ωB97X-D3(BJ) predicts that gas-phase ligand exchange between In(CH3)3 and SiH2Cl2 to form InH(CH3)2 and SiHCl2CH3 has an activation entropy ΔS‡ at 298 K and 1 bar for the singlet pathway from isolated reactants of -195.7 J/(mol K) and a ΔZPVE from the separated reactants to the singlet TS of 8.5 kJ mol⁻¹.
LAK + Boltzmann transport with a constant mean free path gives Y2C3 (I-43d) (r2SCAN structure) (remark: not checked against measurements) a transverse orbital magnetoresistance Δρ/ρ at Bλ = 100 T nm (averaged over three axes) of 3.4 %, a transverse orbital magnetoresistance Δρ/ρ at Bλ = 1000 T nm (averaged over three axes) of 110 %, an orbital LMR at B × MFP = 100 T nm (mean of three axes) of 0.83 % and an orbital LMR at B × MFP = 1000 T nm (mean of three axes) of 9.2 %.
DFT-r2SCAN gives wz-AlN with a cation-site La concentration of 16.7% ((0001) film, biaxial strain ε = -1%, one Al40La8N48 quasirandom cell, no domain walls) (remark: not checked against measurements) a second-order elastic constant C11 of 297 GPa, a second-order elastic constant C12 of 142 GPa, a second-order elastic constant C13 of 106 GPa, a second-order elastic constant C33 of 321 GPa and a second-order elastic constant C44 of 78 GPa.
rev-vdW-DF2 on r2SCAN+rVV10 geometries gives the reaction Si-O + HF → Si-F + H-O of one molecule with one Si-O bond in amorphous SiO_x network with stoichiometry x = 1.75 (represented by Si40O70) (lowest among the bonds of this kind examined) (remark: barely checked against measurements; the glass is a bond-switching model; probably about 0.2 eV too low, to judge by coupled cluster on molecules) a relative TS energy ΔE_TS (w.r.t. the gas-phase reactant and guest-free glass) of 0.21 eV.
DFT-r2SCAN predicts that an O atom (neighbours Ga at 1.81 Å (which has 4 O), Zn at 1.88 Å (4 O), Zn at 1.91 Å (4 O); 2.96 Å from the defect) at an O vacancy (charge +2; the missing O was bonded to 1 Ga and 3 Zn; nearest metals Zn at 2.0 Å, Zn at 2.5 Å, Zn at 2.7 Å, Ga at 2.8 Å and Ga at 3.1 Å) in amorphous In-Ga-Zn oxide (In:Ga:Zn = 1:3:6) (remark: not checked against measurements; a learned potential made the glass; includes a lasting rearrangement of the glass; without the cell's charged background, about 0.2 eV higher per unit of positive charge; with the core hole its sign may differ) has an initial-state chemical shift of the O 1s binding energy from its mean in the defect-free film of -0.52 eV and a ΔE_B(O 1s, initial state) with respect to the same site in the defect-free cell of -0.92 eV.
harmonic transition-state theory on RPBE//rev-vdW-DF2 gives the RhSi(011) surface reaction cyclo[CH(SiCl2)CHCHCHCH]* → cyclo[CH(SiCl)CHCHCHCH]* + Cl* (MnP-type phase, silicon termination, unit cell with b < a < c) a 200 °C forward rate constant, log10(k/s⁻¹) of 9.6, a 300 °C forward rate constant, log10(k/s⁻¹) of 10.2, a 400 °C forward rate constant, log10(k/s⁻¹) of 10.6 and a log10 k_b (s⁻¹ per site, unit coverages) at 300 °C of 8.9.
rev-vdW-DF2//r2SCAN+rVV10 predicts that a neutral Ge atom on Si's site in clean 2-layer Ge/Si(001)-2×1 (in-plane supercell area 2.36 nm²) (remark: r2SCAN+rVV10 missed its lab check) has an E(layer 3, between dimer rows) − E(layer 9) of -0.06 eV, a segregation energy to the 3rd atomic layer from the 9th, under a dimer row (negative = energetically favored) of -0.05 eV, a fourth-layer segregation energy between the dimer rows, referenced to the ninth layer, negative if favourable of -0.03 eV, a ΔE(9→4) under a dimer row, negative when favorable of 0.02 eV and an E(layer 6) − E(layer 9) of 0.00 eV.
r2SCAN+rVV10 gives Ag grown pseudomorphically on Rh(100) (1 ML) a surface work function of 4.50 eV, a nearest-neighbour distance between first-layer atoms and substrate Rh atoms of 2.85 Å, a mean Bader charge per first-layer atom of 0.02 e, a top-layer spin magnetic moment per atom (Hirshfeld, absolute value) of 0.00 Bohr magnetons and a d-band center (ε_d) of the topmost layer relative to E_F of -4.21 eV.
unimolecular rate theory on ωB97M-V//PBE0-D3(BJ) predicts that gaseous MoO2Br (10 Pa in N2 carrier gas at 100 Pa) (remark: this method missed its lab check on main-group rates) has a decadic logarithm of the maximum total rate coefficient for single-step unimolecular decomposition in s⁻¹ at 100 °C of -38.1, a decadic logarithm of the maximum total rate coefficient for single-step unimolecular decomposition in s⁻¹ at 200 °C of -27.5, a decadic logarithm of the maximum total rate coefficient for single-step unimolecular decomposition in s⁻¹ at 300 °C of -20.6 and a decadic logarithm of the maximum total rate coefficient for single-step unimolecular decomposition in s⁻¹ at 400 °C of -15.8.
transition-state theory on RPBE//r2SCAN+rVV10 gives the reaction NH2(g) + H* → NH3(g) (abstraction by a radical) at a surface Si atom on H-terminated 4H-SiC(0001) (A_cell = 0.98 nm²) (remark: r2SCAN+rVV10 missed its lab check on barriers) a log10 of the barrier-crossing rate in s⁻¹ per vacant site from the gas phase at 1100 °C and 1 Torr of 3.8, a log10 of the barrier-crossing rate in s⁻¹ per vacant site from the gas phase at 1350 °C and 1 Torr of 3.9 and a log10 of the barrier-crossing rate in s⁻¹ per vacant site from the gas phase at 1600 °C and 1 Torr of 4.1.
DFT-r2SCAN gives Li2PtIn (F-43m) (remark: not checked against measurements) a ρ₀λ product (constant mean free path approximation) of 9.46 ×10⁻¹⁶ Ω m².
r2SCAN+rVV10 predicts that charge-compensated Mo-doped polar orthorhombic ZrO2 (Pca2_1) with Mo on 12.5% and vacancies on 6.25% of the cation sites (zero stress, one Zr26Mo4O64 special quasirandom structure (SQS)) (remark: not checked against measurements; uncertain, as one strain is very soft) has a K_VRH of 151 GPa and a modulus of rigidity (Hill average) of 69 GPa.
transition-state theory with Eckart tunneling on PBE0-D3(BJ)//ωB97X-D3(BJ) predicts that the gas-phase reaction MoH2Cp2 + SiH3NHSiH3 → MoH(N(SiH3)2)Cp2 + H2 (second reactant: a molecular model of an imide bridge; surface modeled: silicon nitride) (remark: not checked against measurements) has a log₁₀ of the rate coefficient in cm³ molecule⁻¹ s⁻¹ at 100 °C in the high-pressure limit of -46.7, a log₁₀ of the rate coefficient in cm³ molecule⁻¹ s⁻¹ at 200 °C in the high-pressure limit of -40.0, a log₁₀ of the rate coefficient in cm³ molecule⁻¹ s⁻¹ at 300 °C in the high-pressure limit of -35.6 and a log₁₀ of the rate coefficient in cm³ molecule⁻¹ s⁻¹ at 400 °C in the high-pressure limit of -32.4.
CCSD(T)-corrected RPA+rSE//r2SCAN+rVV10 gives SiH4 adsorbed on amorphous SiO2 with 4.1 F per nm² (coverage 0.69 per nm², intact) (remark: not checked against measurements; one small patch, and a learned potential made the glass; the surface is metastable, as it has a lower form) an adsorption energy, defined as E(adsorbate/surface) − E(surface) − E(free adsorbate) of -0.23 eV.
HSE06 ΔSCF on r2SCAN geometries gives the point defect Rh_{Ge} in alpha-Ge (at the measured lattice, charge -1, atom: Ge with 1 Rh at 2.36 Å and 3 Ge at 2.40 to 2.47 Å, 2.4 Å from the defect) (remark: such values missed their lab check; one k-point can split like atoms by about 0.3 eV) a Ge 2p core-level shift relative to the perfect crystal of -0.87 eV.
DFT-r2SCAN gives interstitial F at the metastable form of the coincidence interface of Al-terminated θ-CuAl2(001) with Ta-terminated WC-type TaN(0001) (one impurity atom per 1.08 nm², near-coincidence match of 3:15 surface cells, in-plane rotation 15°, misfit accommodated by straining TaN 0.1% and -3.7%) (remark: not checked against measurements; an idealized interface, with no sites tried inside the TaN; the clean interface may be only metastable; the host has moments that may be an artifact; the conductor would break within itself first; the fracture surfaces are metastable) an energy to move a solute from an interstitial site in bulk CuAl2 to the CuAl2 fracture surface (negative if bound) of -1.63 eV.
ωB97M-V//r2SCAN+rVV10 gives the reaction Mg* + 2 F* + 2 H2(g) → Mg vacancy + MgH2(g) + 2 HF(g) at a top Mg atom (originally bonded to 5 F) on MgF2(110) (1.58 nm² cell) (remark: r2SCAN+rVV10 missed its lab check on which materials etch) an overall reaction energy per atom removed of 9.22 eV.
HSE06 on r2SCAN+rVV10 geometries predicts that wurtzite GaN co-doped with Sr (8.33% of cation sites) and Zr (8.33% of cation sites) (σ = 0, Ga40Sr4Zr4N48 SQS (one configuration), lowest path found for P reversal of 48 f.u., no constraint on the path) has a computed electronic band gap (at the transition state) of 2.7 eV.
ωB97X-D3(BJ) gives gaseous Ir(C5Me5)(CO)⁻ (doublet, anion of: carbonyl(pentamethylcyclopentadienyl)iridium) a center-to-ligand d_min(Ir–C) of 1.804 Å, a longest centre–ligand distance r_max(Ir–C) of 2.307 Å and a C-Ir-C5Me5 angle of 154 degrees.
transition-state theory on HSE06-D3(BJ)//r2SCAN+rVV10 predicts that the reaction Hf(NMe2)4 → HfC8H24N4(H)* (in which the surface's O-H bond parts, with what it took from the surface in brackets; Hf(NMe2)4 = tetrakis(dimethylamido)hafnium) at a full inhibitor layer of ethanethiol (bound by EtSH + OH* → C2H5S* + H2O; 3.3 per nm²) on amorphous HfO2 with 6.7 OH per nm² (1.19 nm² cell, gas at 10 Pa) (remark: not checked against measurements; an unconfirmed saddle; one patch of a glass that a learned potential made; the product can fall back, so it assumes a further step that takes 1 s; with estimated vibrations) has a log10 of the net rate per site in s⁻¹ at 150 °C, ignoring competing reactions of -5.7, a log10 of the net rate per site in s⁻¹ at 250 °C, ignoring competing reactions of -8.6 and a log10 of the net rate per site in s⁻¹ at 350 °C, ignoring competing reactions of -10.5.
HSE06 on r2SCAN geometries predicts that an O atom (neighbours Ga at 1.87 Å (which has 5 O), Ga at 1.92 Å (5 O), Zn at 1.93 Å (3 O); 1.81 Å from the defect) at an O vacancy holding one H (charge 0; as H on metal; the missing O was bonded to 2 Ga and 1 Zn; nearest metals Ga at 1.9 Å, Ga at 2.0 Å, Zn at 2.1 Å, Ga at 2.6 Å and Zn at 3.1 Å) in amorphous Ga-Zn oxide (Ga:Zn = 2:1) (remark: not checked against measurements; a learned potential made the glass; this form is never the stable one in HSE06) has a ¹⁷O isotropic hfcc of -74.0 MHz, a smallest-magnitude ¹⁷O A-tensor principal component of -57.0 MHz, a ¹⁷O hyperfine tensor eigenvalue of second-largest magnitude of -57.0 MHz and a largest-magnitude ¹⁷O A-tensor principal component of -108 MHz.
optB88-vdW//rev-vdW-DF2 predicts that an adlayer of CoCp on Al/Co-terminated CoAl(110) (slab cell with a surface area of 1.6 nm²) (remark: not checked against measurements) has a mean energy of formation per adsorbate from Co(s), CH4(g) and H2(g) at 0.6 per nm² of 4.85 eV, a mean energy of formation per adsorbate from Co(s), CH4(g) and H2(g) at 2.5 per nm² of 4.88 eV and a mean energy of formation per adsorbate from Co(s), CH4(g) and H2(g) at 3.1 per nm² of 5.02 eV.
RPBE//r2SCAN+rVV10 predicts that the etch step *RuO + *O → RuO2(g) (the Ru is an adatom, and takes O from the terrace) on Ru(0001) at a terrace loading of 1.0 O/nm² (1.01 nm² slab cell) (remark: not checked against measurements; a structure isn't fully relaxed; its electronic state is in doubt; the open-shell product is less sure) has an energy of reaction with the products at infinite separation of 3.74 eV, an energy to desorb the gaseous product of 3.36 eV and a desorption energy of the gaseous product from its lowest adsorbed form found of 3.46 eV.
DFT (LDA) gives P21/c-phase ZrO2 with 6.25% of cation sites Y, 6.25% of cation sites Sc and 3.12% of O sites vacant to compensate charge (zero stress, one Zr28Y2Sc2O62 special quasirandom structure (SQS)) (remark: not checked against measurements) a mean electronic dielectric constant of 5.12.